[r²SCAN] Ag6Zn6Bi (Immm): hyperbolic bandwidth = 0.00 eV, mean interband ε″ (800–2500 nm) = 49
[r²SCAN] Sc2ZrIr (Pnma): hyperbolic bandwidth = 0.00 eV, mean interband ε″ (800–2500 nm) = 35
[r²SCAN] CaMg2Ge2 (P4/nmm): hyperbolic bandwidth = 1.17 eV, mean interband ε″ (800–2500 nm) = 7.3
[r²SCAN] Mg5Pd4Al (P4/mmm): hyperbolic bandwidth = 0.00 eV, mean interband ε″ (800–2500 nm) = 38
[r²SCAN] NbV4Mo3 (Pmmm): hyperbolic bandwidth = 0.00 eV, mean interband ε″ (800–2500 nm) = 35
[r²SCAN] Sr2Pd4AuGe3 (P-4m2): hyperbolic bandwidth = 0.00 eV, mean interband ε″ (800–2500 nm) = 34
[r²SCAN] FeCo3 (P4/nmm): hyperbolic bandwidth = 0.00 eV, mean interband ε″ (800–2500 nm) = 22
[r²SCAN] ZrNbNi (P21/m): hyperbolic bandwidth = 0.00 eV, mean interband ε″ (800–2500 nm) = 53
[r²SCAN] Pd3PtIn4 (R3): hyperbolic bandwidth = 0.00 eV, mean interband ε″ (800–2500 nm) = 36
[r2SCAN+rVV10] InGaBi (I4mm): hyperbolic bandwidth = 0.00 eV, mean interband ε″ (800–2500 nm) = 59
[r²SCAN] Ca2AuSn (P4/mmm): hyperbolic bandwidth = 0.06 eV, mean interband ε″ (800–2500 nm) = 35
[r²SCAN] NiP4 (C2/m): hyperbolic bandwidth = 0.00 eV, mean interband ε″ (800–2500 nm) = 28
[r²SCAN] Ba2Sn7 (R-3m): hyperbolic bandwidth = 0.00 eV, mean interband ε″ (800–2500 nm) = 67
[r²SCAN] ScFe3Ge2 (P6/mmm): hyperbolic bandwidth = 0.00 eV, mean interband ε″ (800–2500 nm) = 43
[r²SCAN] Ca3Ag2In (Cmmm): hyperbolic bandwidth = 0.00 eV, mean interband ε″ (800–2500 nm) = 39
[r²SCAN] La2Zn2Al3 (C2/m): hyperbolic bandwidth = 0.00 eV, mean interband ε″ (800–2500 nm) = 35
[r²SCAN] BaMg7Zn5 (Imm2): hyperbolic bandwidth = 0.00 eV, mean interband ε″ (800–2500 nm) = 69
[r²SCAN] SrMgIn (C2/m): hyperbolic bandwidth = 0.00 eV, mean interband ε″ (800–2500 nm) = 30
[r²SCAN] CaSn2Ge (P4/mmm): hyperbolic bandwidth = 0.00 eV, mean interband ε″ (800–2500 nm) = 90
[r²SCAN] Au2AgSn (Pmmn): hyperbolic bandwidth = 0.00 eV, mean interband ε″ (800–2500 nm) = 43
[r²SCAN] Ca3RhIn (Fmmm): hyperbolic bandwidth = 0.00 eV, mean interband ε″ (800–2500 nm) = 27
[r2SCAN+rVV10] RbAg4Br7 (Immm): hyperbolic bandwidth = 0.35 eV, mean interband ε″ (800–2500 nm) = 6.1
[r²SCAN] CaNi2Zn9 (I41/amd): hyperbolic bandwidth = 0.00 eV, mean interband ε″ (800–2500 nm) = 51
[r²SCAN] Zr3Ni2Ru (P4/mmm): hyperbolic bandwidth = 0.00 eV, mean interband ε″ (800–2500 nm) = 38
[r²SCAN] Cu2Au2Zn3 (R-3m): hyperbolic bandwidth = 0.00 eV, mean interband ε″ (800–2500 nm) = 16
[r2SCAN+rVV10] AuGeTe2 (Pmm2): hyperbolic bandwidth = 0.00 eV, mean interband ε″ (800–2500 nm) = 54
[r²SCAN] YPd7Te2 (I4/mmm): hyperbolic bandwidth = 0.00 eV, mean interband ε″ (800–2500 nm) = 25
[r²SCAN] Mn2Fe4GeSi (P-4m2): hyperbolic bandwidth = 0.00 eV, mean interband ε″ (800–2500 nm) = 28
[r²SCAN] Zn2In2Sn (P4/mbm): hyperbolic bandwidth = 0.00 eV, mean interband ε″ (800–2500 nm) = 91
[r²SCAN] SrAu2Si2 (P4/nmm): hyperbolic bandwidth = 0.00 eV, mean interband ε″ (800–2500 nm) = 25
[r²SCAN] Y2IrAg (P4/mmm): hyperbolic bandwidth = 0.00 eV, mean interband ε″ (800–2500 nm) = 19
[r²SCAN] MgAgSn (I4/mmm): hyperbolic bandwidth = 0.00 eV, mean interband ε″ (800–2500 nm) = 50